Relaxed structures from a DFT study of Zr on In's site in InAlP2 (P-4m2)

They can include metastable forms and reference structures, such as a clean host or a free molecule. Learned potentials proposed many of the starting structures, and made any amorphous part.

A periodic cell (Al12In11P24Zr, charge -2, net moment 3 μB), relaxed in HSE06 with forces of up to 0.12 eV/Å left:
48
Lattice="-4.0164 -8.0328 -5.6938 4.0164 -8.0328 5.6938 -8.0328 4.0164 5.6938" pbc="T T T"
Zr -4.009 -8.042 -5.684
Al -2.004 -10.058 -2.815
Al -6.01 -6.011 -2.838
Al -2.012 -5.996 -2.817
P -1.985 -12.082 -1.548
P -6.026 -8.026 -1.542
P -1.99 -8.025 -1.547
P -6.043 -4.002 -1.527
P -1.981 -3.988 -1.528
In -0.002 -12.134 0.034
In -4.002 -8.023 -0.013
In -0.002 -8.038 0.023
In -8.107 -4 -0.033
In -4.008 -4 -0.009
In 0.007 -3.931 0.043
P -0.004 -10.071 1.525
P -4.002 -10.038 1.522
P -8.046 -6.008 1.54
P -4.021 -6.015 1.545
P -0.007 -6.001 1.522
P -8.049 -2.005 1.55
P -4.012 -1.996 1.55
P 0.013 -14.102 1.611
P 0.013 -1.965 1.624
Al -6.018 -10.052 2.818
Al -2.002 -10.045 2.837
Al -6.041 -6.027 2.84
Al -2.005 -6.034 2.84
Al 1.997 -6.043 2.831
Al -6.032 -1.994 2.835
Al -2 -2.012 2.861
P -6.065 -12.051 4.071
P -6.047 -8.044 4.127
P -2.012 -8.041 4.142
P 2.058 -8.04 4.085
P -6.039 -4.011 4.134
P -6.039 0.013 4.136
P -2.018 -4.033 4.15
In 0.065 -8.043 5.64
In -4.032 -8.043 5.675
In -4.029 -4.029 5.692
In 0.016 -4.034 5.682
In -4.027 0.01 5.688
P 0.024 -6.053 7.22
P -4.022 -6.04 7.227
P -4.024 -2.009 7.221
Al -6.031 -6.022 8.527
Al -1.991 -6.02 8.507

A periodic cell (Al12In11P24Zr, charge -3, net moment 2 μB), relaxed in HSE06:
48
Lattice="-4.0164 -8.0328 -5.6938 4.0164 -8.0328 5.6938 -8.0328 4.0164 5.6938" pbc="T T T"
Al -1.997 -10.055 -2.796
Al -6.009 -6.012 -2.831
Al -2.001 -5.994 -2.799
P -1.98 -12.091 -1.543
P -6.032 -8.025 -1.536
P -1.982 -8.024 -1.53
P -6.047 -4 -1.523
P -1.982 -3.978 -1.521
In 0.003 -12.144 0.041
In -4.006 -8.024 -0.01
In 0.009 -8.035 0.031
Zr -12.037 -4.024 0.015
In -8.126 -4 -0.039
In -4.013 -3.996 -0.003
In 0.009 -3.922 0.051
P -0.005 -10.072 1.526
P -3.997 -10.04 1.524
P -8.056 -6.004 1.543
P -4.023 -6.015 1.55
P -0.005 -5.999 1.528
P -8.057 -2.006 1.549
P 0.023 -14.102 1.635
P -4.008 -1.99 1.558
P 0.022 -1.964 1.646
Al -6.023 -10.052 2.804
Al -2.001 -10.047 2.839
Al -6.048 -6.027 2.836
Al -2.005 -6.033 2.839
Al -6.039 -1.993 2.829
Al -1.998 -2.008 2.867
P -6.072 -12.053 4.044
P -6.052 -8.048 4.116
P -2.008 -8.042 4.137
P 2.064 -8.044 4.071
P -6.039 -4.011 4.124
P -2.016 -4.035 4.148
P -6.047 0.018 4.125
In 0.074 -8.043 5.634
In -4.033 -8.051 5.662
In -4.03 -4.029 5.685
In 0.017 -4.035 5.682
In -4.038 0.018 5.685
P 0.033 -6.055 7.22
P -4.026 -6.047 7.211
P -4.027 -2.006 7.21
Al -6.028 -6.025 8.519
Al -1.995 -6.024 8.488
Al -6.03 -2.027 8.521

A periodic cell (Al12In11P24Zr, charge +1), relaxed in DD-RSH-CAM:
48
Lattice="-4.0164 -8.0328 -5.6938 4.0164 -8.0328 5.6938 -8.0328 4.0164 5.6938" pbc="T T T"
Zr -4.022 -8.035 -5.678
Al -6.063 -6.029 -2.826
P -2.014 -12.05 -1.555
P -6.025 -8.036 -1.554
P -2.008 -8.039 -1.551
P -6.051 -4.017 -1.555
P -2.03 -4.024 -1.556
In -4.021 -12.038 -0.001
In -4.017 -8.03 0.004
In -8.038 -4.015 0.026
In -4.036 -4.025 0.003
P 0.007 -6.017 1.548
P -8.033 -1.996 1.549
P -4.021 -2.014 1.547
P -0.009 -14.069 1.556
P 0.001 -10.054 1.553
P -4.016 -10.04 1.555
P -8.026 -6.031 1.552
P -4.011 -6.026 1.553
P 0.001 -2.003 1.552
Al -6.025 -10.012 2.829
Al -2.009 -10.045 2.846
Al -6.015 -6.018 2.844
Al -2.002 -6.016 2.841
Al -6.025 -2.013 2.845
Al -10.011 -6.025 2.86
Al -10.017 -2.017 2.862
Al -2.036 -2.009 2.861
P -6.068 -12.047 4.134
P -6.007 -8.026 4.133
P -1.98 -8.03 4.123
P 2.046 -8.036 4.123
P -6.026 -4.015 4.134
P -2.004 -4.014 4.135
P -6.02 -0.003 4.13
In -8.022 -8.023 5.661
In -3.991 -8.032 5.679
In 0.001 -8.034 5.709
In -8.024 -4.02 5.694
In -4.017 -4.013 5.681
In -8.036 -0.016 5.657
In -4.016 0.002 5.689
P -4.015 -6.024 7.229
P -0.009 -6.014 7.241
P -4.008 -2.006 7.234
Al -6.016 -6.06 8.514
Al -2.019 -6.049 8.521
Al -6.01 -1.98 8.513

A periodic cell (Al12In11P24Zr, charge -1, net moment 2 μB), relaxed in DD-RSH-CAM:
48
Lattice="-4.0164 -8.0328 -5.6938 4.0164 -8.0328 5.6938 -8.0328 4.0164 5.6938" pbc="T T T"
Al -2.013 -10.063 -2.825
Al -6.013 -6.008 -2.837
Al -2.013 -6 -2.82
P -1.993 -12.078 -1.554
P -6.031 -8.03 -1.554
P -1.99 -8.032 -1.558
P -6.037 -4.003 -1.54
P -1.995 -3.994 -1.538
In 0.001 -12.108 0.024
In -4.005 -8.023 -0.02
In 0.001 -8.036 0.011
In -8.075 -4.003 -0.015
In -4.015 -4.003 -0.002
In 0.006 -3.964 0.03
P -0.006 -10.059 1.532
P -4.004 -10.033 1.526
P -8.045 -6.016 1.55
P -4.023 -6.021 1.547
P -0.008 -6.014 1.534
P 0.007 -14.087 1.597
P -8.045 -2.001 1.56
P -4.014 -2 1.56
P 0.004 -1.983 1.6
Al -6.009 -10.044 2.823
Al -2.005 -10.043 2.837
Al 1.996 -10.043 2.83
Al -6.036 -6.026 2.842
Al -2.008 -6.027 2.839
Al 1.996 -6.037 2.829
Al -6.03 -1.999 2.843
Al -2.002 -2.02 2.863
P -6.04 -12.045 4.087
P -6.035 -8.038 4.126
P -2.011 -8.036 4.127
P 2.03 -8.041 4.09
P -6.028 -4.015 4.133
P -6.033 0.011 4.129
P -2.017 -4.03 4.15
In -4.022 -8.042 5.678
In 0.038 -8.043 5.655
In -4.025 -4.026 5.701
In 0.012 -4.027 5.686
In -4.023 0.009 5.687
Zr -8.028 4.011 5.692
P -4.017 -6.043 7.237
P 0.021 -6.043 7.228
P -4.016 -2.001 7.232
Al -1.988 -6.02 8.515

A periodic cell (Al12In11P24Zr, net moment 1 μB), relaxed in DD-RSH-CAM:
48
Lattice="-4.0164 -8.0328 -5.6938 4.0164 -8.0328 5.6938 -8.0328 4.0164 5.6938" pbc="T T T"
Zr -4.01 -8.037 -5.681
Al -2.002 -10.055 -2.827
Al -6.038 -6.015 -2.828
Al -2.002 -6.008 -2.821
P -2 -12.069 -1.56
P -6.032 -8.032 -1.555
P -1.996 -8.033 -1.559
P -6.059 -4.011 -1.541
P -2.018 -4.003 -1.546
In -4.006 -12.05 -0.004
In -8.038 -8.023 -0.004
In -4.009 -8.023 -0.01
In 0.006 -8.038 0.007
In -8.075 -4.006 0.012
In -4.031 -4.01 0.006
P -0.003 -10.071 1.535
P -4.003 -10.033 1.535
P -0.002 -6.005 1.535
P -0.001 -14.066 1.596
P -8.043 -6.021 1.556
P -4.018 -6.022 1.554
P -8.044 -1.994 1.558
P -4.019 -2.003 1.56
P -0.007 -2.003 1.597
Al -2.004 -10.052 2.838
Al -6.011 -10.033 2.814
Al -6.027 -6.022 2.843
Al -2.002 -6.022 2.84
Al -6.031 -2.004 2.845
Al -2.022 -2.023 2.873
P -6.05 -12.043 4.086
P -6.014 -8.037 4.119
P -1.976 -8.039 4.119
P 2.042 -8.044 4.083
P -6.027 -4.014 4.13
P -2.012 -4.029 4.148
P -6.029 0.01 4.125
In -8.021 -8.072 5.679
In -3.995 -8.039 5.671
In 0.043 -8.04 5.682
In -4.021 -4.021 5.696
In -8.034 0.032 5.685
P -4.014 -6.039 7.23
P 0.012 -6.03 7.231
P -4.014 -1.999 7.231
Al -6.028 -6.043 8.51
Al -1.999 -6.03 8.511
Al -6.026 -2.006 8.513

A periodic cell (Al12In11P24Zr, charge -3), relaxed in DD-RSH-CAM:
48
Lattice="-4.0164 -8.0328 -5.6938 4.0164 -8.0328 5.6938 -8.0328 4.0164 5.6938" pbc="T T T"
P -3.972 -6.131 -4.075
Al -5.997 -6.043 -2.856
Al -1.977 -10.046 -2.794
Al -1.99 -6.011 -2.787
P -1.99 -12.083 -1.555
P -6.012 -4.017 -1.566
P -6.026 -8.036 -1.55
P -1.98 -8.032 -1.52
P -1.957 -3.974 -1.529
In -8.093 -3.99 -0.074
In -4.008 -8.034 -0.004
In 0.019 -8.047 0.039
In -3.997 -4.002 -0.024
Zr -0.003 -0.03 0.016
In -0.018 -12.132 0.073
In 0.028 -3.941 0.078
P -4.009 -10.049 1.54
P -8.045 -5.993 1.533
P -4.026 -6.016 1.544
P -0.006 -6.026 1.548
P -4.014 -1.992 1.547
P 0.009 -10.052 1.565
P -8.053 -2.011 1.553
P 0.046 -1.941 1.644
Al -6.04 -10.037 2.817
Al -2.005 -10.039 2.837
Al -6.048 -6.026 2.832
Al -2.015 -6.045 2.835
Al -6.035 -1.995 2.821
Al -1.999 -1.999 2.838
P -6.108 -12.044 4.059
P -6.073 -8.036 4.12
P -2.054 -8.041 4.134
P 2.07 -8.015 4.104
P -6.039 -4.011 4.114
P -2.015 -4.032 4.119
P -6.042 0.011 4.118
In 0.033 -8.032 5.625
In -4.064 -8.046 5.677
In -4.026 -4.024 5.672
In 0.005 -4.031 5.673
In -4.031 0.019 5.68
P -4.028 -6.031 7.221
P 0.021 -6.043 7.235
P -4.029 -2.006 7.212
Al -2.011 -6.025 8.503
Al -6.023 -2.015 8.528
Al -6.006 -5.997 8.553

A periodic cell (Al12In11P24Zr, charge -2, net moment 3 μB), relaxed in DD-RSH-CAM:
48
Lattice="-4.0164 -8.0328 -5.6938 4.0164 -8.0328 5.6938 -8.0328 4.0164 5.6938" pbc="T T T"
Zr -4.01 -8.04 -5.684
Al -2.007 -10.058 -2.81
Al -6.008 -6.012 -2.834
Al -2.011 -5.997 -2.81
P -1.989 -12.085 -1.554
P -6.032 -8.029 -1.547
P -1.987 -8.027 -1.546
P -6.04 -4.002 -1.534
P -1.989 -3.983 -1.535
In -0.001 -12.127 0.031
In -4.006 -8.025 -0.014
In 0.005 -8.035 0.022
In -8.101 -4.001 -0.03
In -4.012 -4 -0.004
In 0.008 -3.94 0.037
P -0.007 -10.066 1.532
P -4.001 -10.038 1.528
P -8.051 -6.009 1.549
P -0.008 -6.004 1.532
P 0.015 -14.097 1.616
P -4.024 -6.019 1.551
P -8.052 -2.005 1.557
P -4.011 -1.995 1.561
P 0.013 -1.972 1.625
Al -6.017 -10.052 2.816
Al -2.004 -10.045 2.839
Al -6.042 -6.027 2.839
Al -2.008 -6.03 2.839
Al -6.034 -1.996 2.835
Al -1.998 -2.015 2.864
P -6.062 -12.051 4.066
P -6.043 -8.044 4.119
P -2.008 -8.038 4.13
P 2.052 -8.04 4.081
P -6.033 -4.013 4.127
P -2.017 -4.034 4.147
P -6.037 0.015 4.123
In 0.059 -8.042 5.645
In -4.027 -8.047 5.671
In -4.027 -4.027 5.694
In 0.015 -4.032 5.684
In -4.03 0.014 5.687
P -4.021 -6.046 7.226
P 0.029 -6.049 7.228
P -4.021 -2.003 7.225
Al -6.031 -6.02 8.521
Al -1.991 -6.019 8.501
Al -6.034 -2.027 8.521

A periodic cell (Al12In11P24Zr, charge -3, net moment 2 μB), relaxed in DD-RSH-CAM with forces of up to 0.12 eV/Å left:
48
Lattice="-4.0164 -8.0328 -5.6938 4.0164 -8.0328 5.6938 -8.0328 4.0164 5.6938" pbc="T T T"
Zr -4.006 -8.039 -5.678
Al -1.994 -10.055 -2.788
Al -6.011 -6.012 -2.823
Al -1.995 -5.996 -2.79
P -1.979 -12.092 -1.546
P -6.04 -8.027 -1.536
P -1.979 -8.025 -1.524
P -6.044 -3.998 -1.525
P -1.987 -3.977 -1.524
In 0.007 -12.142 0.042
In -4.01 -8.023 -0.009
In 0.016 -8.036 0.034
In -8.126 -4.002 -0.037
In -4.015 -3.995 0.001
In 0.011 -3.927 0.05
P -0.007 -10.07 1.534
P -3.995 -10.041 1.527
P -0.006 -6.003 1.537
P 0.024 -14.1 1.644
P -8.058 -6.006 1.55
P -4.023 -6.016 1.556
P -8.058 -2.005 1.552
P -4.01 -1.989 1.566
P 0.022 -1.967 1.652
Al -6.023 -10.048 2.796
Al -2.003 -10.048 2.84
Al -6.049 -6.026 2.835
Al -2.006 -6.031 2.84
Al -6.042 -1.994 2.829
Al -2.002 -2.009 2.872
P -6.07 -12.052 4.035
P -6.052 -8.049 4.106
P -2.005 -8.041 4.127
P 2.061 -8.045 4.063
P -6.036 -4.012 4.119
P -2.013 -4.035 4.147
P -6.051 0.02 4.113
In 0.072 -8.044 5.636
In -4.031 -8.056 5.654
In -4.03 -4.028 5.683
In 0.018 -4.035 5.683
In -4.047 0.023 5.682
P -4.025 -6.053 7.205
P 0.036 -6.052 7.226
P -4.027 -1.999 7.207
Al -6.024 -6.03 8.512
Al -1.996 -6.026 8.479
Al -6.028 -2.023 8.517
